amorphous In-Ga oxide (In:Ga = 1:5), O atom (bonded to 3 Ga; to 1 In and 2 Ga without the defect; 1.62 Å from the defect) at interstitial H (charge -1; as a hydroxyl; nearest metals Ga at 2.6 Å, In at 2.7 Å, Ga at 2.8 Å, Ga at 2.9 Å and Ga at 3.2 Å); r²SCAN (remark: such values missed their lab check; a learned potential made the glass; metals trap two of the electrons, and in HSE06 such forms are almost never as stable as charge +1; includes a lasting rearrangement of the glass); ¹⁷O QCC (C_Q): -3.49 MHz; EFG tensor asymmetry: 0.42
a regular As-As bond with added NH near the interface of Al2O3 on As-terminated In0.5Ga0.5As(001), 1.2 Å into the In0.5Ga0.5As from interface 1, the upper As-terminated (001) face of In0.5Ga0.5As against Al2O3; HSE06 (remark: one site in one model; a lower structure may be missing; includes a wider rearrangement of the stack; not checked against measurements); passivation energy with atoms taken from or released to N₂ and H₂ molecules, E_F at mid-gap of In₀.₅Ga₀.₅As (negative exothermic): 0.05 eV; passivation reaction energy (negative if exothermic) from NH3, releasing H2 (Fermi level at mid-gap of In0.5Ga0.5As): 1.16 eV
InGaZnO₄ (P2/m, No. 10), Al_Zn–V_In center, with an ordered cation distribution, In sublattice site surrounded by 6 O at 2.19 Å on average, net spin moment 1 μB when the charge is -1 and 0 μB when it is -2; DD-r²SCAN; ΔQ in the one-dimensional configuration coordinate diagram (-1/-2): 3.04 amu^½ Å; maximum displacement of any atom between the q = -1 and q = -2 geometries: 0.20 Å
non-crystalline Hf₂Si₂O₅N₂, reaction Si-N + HBr → Si-Br + H-N of one molecule with one Si-N bond, at one 1.75 Å bond picked for a low transition state and as typical, with the attacked Si bonded to 2 O and 2 N, and the leaving N to 3 Si at angles of 110° and 120° to the bond; rev-vdW-DF2 on r²SCAN+rVV10 geometries (remark: the same calculation in r2SCAN+rVV10 missed its lab check on reaction energies; a learned potential made the glass; other bonds change too; the search is unsure in glasses with a metal; the attacked bond doesn't fully break); energy of the product minus that of the free molecule plus the empty glass: 1.01 eV
amorphous Ta2O5 with 4.7 OH per nm², N atom (in C8H19N2Ta; bonded to C and Ta) of the adsorbed product of the step O-H* + O-Ta(NtBu)(NEt2)2* → (O)2Ta(NtBu)(NEt2)* + HNEt2 (earlier: Ta(NtBu)(NEt2)3 binds at O-H and loses NEt2 as HNEt2), coverage 0.79 per nm²; r²SCAN ΔSCF on r²SCAN+rVV10 geometries (remark: not checked against measurements; one small patch, and a learned potential made the glass; the surface is metastable, as it has a lower form; the product may have lower forms); core-level N 1s binding-energy shift (relative to N bonded to C and Ta in gaseous Ta(NtBu)(NEt2)3): -0.55 eV; initial-state part of the N 1s shift (relative to N bonded to C and Ta in gaseous Ta(NtBu)(NEt2)3): 0.28 eV; final-state (screening) part of the N 1s shift (relative to N bonded to C and Ta in gaseous Ta(NtBu)(NEt2)3): -0.83 eV
ZnSe:I (F-43m, N_I = 6.9×10²⁰ cm⁻³, 3.12% of Se sites), neutral dopants arranged periodically, fixed undoped r2SCAN cell, without spin-orbit interaction; HSE06 on r²SCAN geometries (remark: not checked against measurements); v_doped/v_undoped (band velocity at the Fermi surface, supercell folding corrected): 1.01; spectral weight retained by the unfolded band at E_F: 97 %; I character of the band at the Fermi surface: 1.2 %; Fermi-surface band character from the original atom on the dopant site, before substitution: 1.8 %
molybdenite (MoS₂) (P6₃/mmc, No. 194), C_S–Cl_S center, 2H, expt. lattice, -1 charge state; r²SCAN (remark: such values missed their lab check, which had only other elements); mean initial-state Mo 3d binding energy shift of 3 atoms at 1.8 Å from the defect centre, relative to the pristine crystal: -0.47 eV; S 2p XPS binding energy shift from the pristine host (initial-state approximation, one atom 3.3 Å away from the defect center): -0.46 eV; mean initial-state S 2p binding energy shift of 5 atoms at 3.4 Å from the defect centre, relative to the pristine crystal: -0.46 eV; mean initial-state S 2p binding energy shift of 6 atoms at 3.7 Å from the defect centre, relative to the pristine crystal: -0.41 eV
H2 adsorbed on Al-terminated γ-TiAl(110) precovered with 17.5 Al per nm², 1.37 nm² of surface per periodic cell; RPBE//rev-vdW-DF2 (remark: the same calculation in rev-vdW-DF2 missed its lab check on clean surfaces; an adsorbed state may be short-lived); E_ad (negative = bound): 0.00 eV; coverage-induced change in adsorption energy from the clean surface (positive if weaker): 0.00 eV